Calculated properties

crystal	space group	case	functional	remark	result
gas-phase reaction BH2(iPr) → BH + C3H8	-	-	r2SCAN-D4//PBE0-D3(BJ)	not checked against measurements; the program warned about an electronic state	reaction enthalpy at 298 K 369.5 kJ/mol
amorphous SiO₂ with 4.1 OH/nm²	-	reaction O-H* + HfCp2Cl2 → O-Hf(C5H5)2Cl* + HCl (HfCp2Cl2 = dichlorobis(cyclopentadienyl)hafnium) at a full inhibitor layer of bis(dimethylamino)dimethylsilane (bound by SiMe2(NMe2)2 + H* → SiC4H12N* + C2H7N; 2.1 per nm²), 1.45 nm² cell, gas at 10 Pa	transition-state theory on r2SCAN+rVV10	not checked against measurements; an unconfirmed saddle; one patch of a glass that a learned potential made; the slab has a lower form; with estimated vibrations	log10(net TOF / s⁻¹) at 150 °C, without competing reactions -13.1; log10(net TOF / s⁻¹) at 250 °C, without competing reactions -11.2; log10(net TOF / s⁻¹) at 350 °C, without competing reactions -9.9
bcc Mo bicrystal with interstitial N at its Σ3 (111)[11̄0] symmetric tilt boundary	-	one N atom per 0.17 nm² of boundary, pulled along its normal at 0 K with the lateral lattice held, 30-site bicrystal 4.5 Å across at its narrowest with boundaries 14 Å apart	r²SCAN	not checked against measurements	last normal stress before it first gives way 29.0 GPa
amorphous In-Ga-Zn oxide (In:Ga:Zn = 1:3:6)	-	O atom (bonded to 1 Ga and 3 Zn; 3.01 Å from the defect) at an O vacancy holding one H (charge +1; as H on metal; the missing O was bonded to 1 In, 1 Ga and 1 Zn; nearest metals Ga at 2.0 Å, Zn at 2.3 Å, In at 2.7 Å, Zn at 3.3 Å and Zn at 3.5 Å)	r²SCAN	such values missed their lab check; a learned potential made the glass; includes a lasting rearrangement of the glass	¹⁷O QCC (C_Q) -1.55 MHz; EFG tensor asymmetry 0.44
Cu(111) with adsorbed BHCl	-	-	optB88-vdW//rev-vdW-DF2	the same calculation in rev-vdW-DF2 missed its lab check	formation energy (gas-phase references: BH₃, HCl, H₂) -1.36 eV
elementary step SiH₄(ads) + Cl(ads) → SiH₃(ads) + HCl(ads) on the Si-terminated (111) surface of CoSi₂	-	-	r2SCAN+rVV10//rev-vdW-DF2	not checked against measurements; an adsorbed state has a lower form, perhaps behind a barrier	ΔE_rxn (species adsorbed separately) 0.07 eV
elementary step BH₂OC(CH₃)(CHC(CH₃)(O))(ads) → acac(ads) + BH₂(ads) on the Ir(211) surface	-	acac: acetylacetonate	harmonic transition-state theory on r2SCAN+rVV10//rev-vdW-DF2	the same calculation in rev-vdW-DF2 missed its lab check on barriers; the barrier may be far too high, as the path may not begin at the reactant's lowest pose; the saddle is mainly another motion than the bond's breaking; further bonds break past the saddle	log10(k_rev/s⁻¹) at 300 °C, per site at unit coverages 2.9; log10 γ at 300 °C, γ = reaction probability per gas-surface collision 0.0
Al(C₂H₅)₃ adsorbed on Al₃Sc(111) exposing both Al and Sc atoms	-	-	optB88-vdW//rev-vdW-DF2	the same calculation in rev-vdW-DF2 missed its lab check	binding energy to the surface (negative if bound) -1.49 eV; formation energy referenced to solid Al and gas-phase CH₄ and H₂ 2.71 eV
wet-etch step in which HF in water breaks the Si-Ge bond of the SiGe cluster model Si(GeH₃)(OH)₂-GeH₃	-	3 further explicit waters, etchant at 1 mol/L, associative path	PBE0-D3(BJ)/SMD//B3LYP-D4	this method missed its lab check	G_rel of the reactant complex (RC) at 25 °C, with the infinitely separated reactants set to zero 16.3 kJ/mol; relative Gibbs free energy of TS1 (Si-F bond forming and 2 H transfers, 25 °C, separated reactants set to zero) 54.4 kJ/mol; ΔG(INT1, adduct) at 25 °C relative to separated reactants 46.4 kJ/mol; Gibbs free energy of the second intermediate (bond cleaved, new group on the central atom) relative to the separated reactants at 25 °C 39.2 kJ/mol; relative free energy of the product complex (PC) at 25 °C, with the sum of the isolated reactants set to zero -81.9 kJ/mol
the reaction SiFI* → SiF* + I* on Si-terminated tetragonal MoSi2(112)	-	-	harmonic transition-state theory on r2SCAN+rVV10//rev-vdW-DF2	the same calculation in rev-vdW-DF2 missed its lab check on barriers; the surface itself rearranges	log10(k_rev/s⁻¹) at 300 °C, per site at unit coverages 8.8
tetragonal P4mm PbTiO₃(001) slab between two Ir-terminated IrAl(001) contacts held at the same potential	-	16 cation planes thick, ending in TiO2 below and PbO above, CsCl-type IrAl strained to fit the film, abrupt single-domain model, at the bottom electrode	RPBE on r2SCAN+rVV10 geometries	the same calculation in r2SCAN+rVV10 missed its lab check; the electrode is strained by up to 8.3%; carriers spilled into the film in r2SCAN+rVV10, so barriers and fields reflect a pinned band edge, not the interface; includes any change in the interface's bonding	electron barrier with polarization pointing away from the electrode minus that with it pointing toward the electrode 0.89 eV
amorphous Al2O3 with 7.2 F per nm²	-	reaction SiMe3(NMe2) → SiMe3* + NMe2* (SiMe3(NMe2) = (dimethylamino)trimethylsilane), 1.11 nm² cell	ωB97M-V//r2SCAN+rVV10	not checked against measurements; a product has no bond to the surface, and might desorb; one patch of a glass that a learned potential made; the slab has a lower form	reaction energy to the adsorbed products, relative to the separated reactants -0.95 eV
theta-TaN	-	Ru replacing Ta	GGA-PBEsol	not checked against measurements	minimum principal component of the elastic dipole tensor (positive = expansive) -7.2 eV; median of the three elastic dipole tensor eigenvalues (positive when the crystal tends to expand) -2.6 eV; largest eigenvalue of the defect force-dipole tensor (positive when the defect expands the lattice) 4.7 eV
a Si dangling bond (backed by two Si and one O) near the interface of HfO2/SiO2 on Si(001)	-	0.6 Å into the Si from interface 1, the upper (001) face of Si against SiO2, total charge 0, reaction: Si-H → bare Si + H on a nearby anion	r²SCAN	one path at one site in one model; the same calculation in HSE06 missed its lab check	ΔE‡ (forward) 3.32 eV
the reactant complex of the gas-phase reaction WCl5 + cyclo[NHSiH2NHSiH2] → W(cyclo[NSiH2NHSiH2])Cl4 + HCl	-	doublet; second reactant: a molecular model of a silazane ring of two Si; surface modeled: silicon nitride	PBE0-D3(BJ)//ωB97X-D3(BJ)	not checked against measurements; a structure keeps a stray imaginary mode; strong spin-orbit coupling is left out	enthalpy at 298 K with respect to the infinitely separated reactants -104.9 kJ/mol
amorphous HfO₂ with 6.7 OH/nm²	-	H2 adsorbed on a full inhibitor layer of acetylacetone (enol) (bound by Hacac + OH* → C5H7O2* + H2O; 3.3 per nm²), 1.19 nm² cell	r2SCAN+rVV10	this method missed its lab check on layers' densities and losses; one patch of a glass that a learned potential made	ΔE_ads for the molecularly adsorbed state (negative = stable) -0.15 eV
gas-phase dissociation RhCp(cod)⁻ → Rh(cod) + Cp⁻	-	cod: 1,5-cyclooctadiene	ωB97M-V//ωB97X-D3(BJ)	not checked against measurements; the ion is at best metastable	energy of dissociation at 0 K 1.88 eV
transformation of H₂O₂ plus SiH(SiH₃)₂(SiH₂OH) into H₂O plus SiH(SiH₃)₂(OSiH₂OH) under aqueous conditions	-	undissociated molecules at 1 mol/L in pure water, no explicit solvent	ωB97M-V/C-PCM//B3LYP-D4	checked against only a few measurements	free energy of reaction ΔGr (T = 25 °C) -513.3 kJ/mol
aqueous-phase Si–C scission by OH⁻ in the Si(OH)₃-CH₂SiH₃ cluster model of SiC or SiCO	-	2 further explicit waters, etchant at 1 mol/L, associative path	r2SCAN-D4/SMD//B3LYP-D4	this method missed its lab check; the change with temperature is unreliable	log₁₀(k_TST/s⁻¹) per bond (80 °C, [etchant] = 1 M) -1.6
cubic Y2O3	Ia-3	vacancy of O, charge +1, spin 1/2, about C1 symmetry, nucleus: Y with 5 O at 2.16 to 2.29 Å, 3.71 Å from the atom with the most spin	DD-PBE0 on HSE06 geometries	-	spin-up minus spin-down electron count in the atom's Voronoi cell 0.127 electrons
elementary step chain-C6* → CCCCC* + C* on RuAl(100) (Al termination)	-	chain-C6: a chain of bare carbon atoms	rev-vdW-DF2	not checked against measurements	ΔE_rxn (species adsorbed separately) 0.42 eV
amorphous Ga-Zn-O with Ga:Zn = 5:1	-	O atom (neighbours Ga at 1.82 Å (which has 4 O), Ga at 1.91 Å (4 O), Ga at 2.06 Å (6 O); 2.67 Å from the defect) at an O vacancy (charge 0; the missing O was bonded to 3 Ga; nearest metals Ga at 1.6 Å, Ga at 1.6 Å, Ga at 2.3 Å, Ga at 3.3 Å and Ga at 3.7 Å)	r2SCAN ΔSCF	not checked against measurements; a learned potential made the glass	O 1s core-level shift (CLS) from the mean O binding energy in the pristine film -0.10 eV
clean W(110) surface	-	reaction MoO2Cl2 → MoO2Cl* + Cl* at a full inhibitor layer of bis(dimethylamino)dimethylsilane (bound by SiMe2(NMe2)2 → SiC4H12N* + C2H6N*; 1.3 per nm²), 1.48 nm² cell	optB88-vdW//r2SCAN+rVV10	not checked against measurements; other bonds change too	reaction energy to the adsorbed products, relative to the separated reactants -3.75 eV
Ru + CO dissociation channel of the isolated Ru(CO) molecule	-	-	PBE0-D3(BJ)//ωB97X-D3(BJ)	not checked against measurements; an atom's spin-orbit lowering may be too small	BDE(0 K) 2.12 eV
(437̄4) twin interface in Ru (hcp)	-	-	RPBE	not checked against measurements; a lower structure may exist; may depend on the cell's size	work of separation per unit area 4.25 J m⁻²
the gas-phase reaction SeH(SMe) → SeH + SMe	-	-	a collision-limit estimate on ωB97M-V//PBE0-D3(BJ)	not checked against measurements	log10 of the upper-bound first-order rate constant (s⁻¹) in the high-pressure limit at 200 °C -8.0; log10 of the upper-bound first-order rate constant (s⁻¹) in the high-pressure limit at 300 °C -3.7; log10 of the upper-bound first-order rate constant (s⁻¹) in the high-pressure limit at 400 °C -0.7
the aqueous cleavage of the Si-N bond of Si(OSiH3)2(NH2)-NHSiH3 (a cluster model of silicon oxynitride) by HF2⁻	-	3 further explicit waters, etchant at 1 mol/L, associative path	ωB97M-V/C-PCM//B3LYP-D4	this method missed its lab check	G_rel of the reactant complex (RC) at 25 °C, with the infinitely separated reactants set to zero 47.7 kJ/mol; G_rel of the 1st TS (forming Si–F bond, 25 °C, zero at separated reactants) 56.2 kJ/mol; ΔG(INT1, adduct) at 25 °C relative to separated reactants -11.0 kJ/mol; G(TS2) − ΣG(isolated reactants) for the Si–F bond-forming step at 25 °C 25.0 kJ/mol; Gibbs free energy of the second intermediate (adduct) relative to the separated reactants at 25 °C -17.4 kJ/mol; free energy of the third activated complex (H transfer) relative to the sum of the individual reactant free energies at 25 °C 10.5 kJ/mol
amorphous InGaZnO4	-	O atom (of a hydroxyl; neighbours Ga at 2.11 Å (which has 5 O), Zn at 2.11 Å (6 O), In at 2.19 Å (5 O); H at 0.969 Å; 0.97 Å from the defect) at interstitial H (charge +1; as a hydroxyl; nearest metals Ga at 2.6 Å, In at 2.6 Å, Zn at 2.6 Å, Zn at 2.9 Å and Ga at 3.2 Å)	r²SCAN	such values missed their lab check; a learned potential made the glass; includes a lasting rearrangement of the glass	¹⁷O QCC (C_Q) -5.74 MHz; EFG tensor asymmetry 0.51
the aqueous cleavage of the In-O bond of In(OH)F(H2O)-OIn(OH)2(H2O) (a cluster model of In2O3) by HF	-	3 further explicit waters, etchant at 1 mol/L, a path on which the metal first binds the new group	LC-ωPBE-D3(BJ)/SMD//B3LYP-D4	this method missed its lab check; includes the metal's uptake of water; the metal may hold too few waters; forms with a further bridge, which can be much lower, were left out	G_rel of the reactant complex (RC) at 25 °C, with the infinitely separated reactants set to zero -60.2 kJ/mol; G_rel of the 1st TS (forming In–F bond, 25 °C, zero at separated reactants) -37.1 kJ/mol; Gibbs energy with respect to the infinitely separated reactants of the intermediate with the bond intact and a new group other than water coordinated to the metal at 25 °C -88.7 kJ/mol; free energy of the second transition state (In–O bond breaking) relative to the isolated reactants at 25 °C -46.9 kJ/mol; relative free energy of the product complex (PC) at 25 °C, with the sum of the isolated reactants set to zero -54.2 kJ/mol
single La impurity atom in glassy SiO₂ with 1 OH group to 6 Si	-	mean over cells' lowest sites	DD-PBE0 on r2SCAN geometries	not checked against measurements; the glass is a bond-switching model; this method may prefer other sites	(0/+) charge transition level above the VBM 9.04 eV
w-AlN(0001) capacitor (Pd(110) electrodes, shorted, V = 0)	-	8 cation planes thick, fcc Pd strained to fit the film, abrupt single-domain model, planes counted from the interface that the polarization points away from	r2SCAN+rVV10	not checked against measurements	out-of-plane polar off-centering of cations relative to anions in cation plane 1 0.51 angstrom; out-of-plane polar off-centering of cations relative to anions in cation plane 2 0.57 angstrom; out-of-plane polar off-centering of cations relative to anions in cation plane 3 0.57 angstrom; out-of-plane polar off-centering of cations relative to anions in cation plane 4 0.57 angstrom; out-of-plane polar off-centering of cations relative to anions in cation plane 5 0.57 angstrom; out-of-plane polar off-centering of cations relative to anions in cation plane 6 0.58 angstrom
orthorhombic HfO₂ (Pbcn, nonpolar) doped with 3.12 cation% Gd and 1.56 anion% F	-	stress-free, one quasi-random Hf31GdO63F cell	r²SCAN	not checked against measurements	energy above the polar orthorhombic phase (Pca2_1) 26.6 meV per formula unit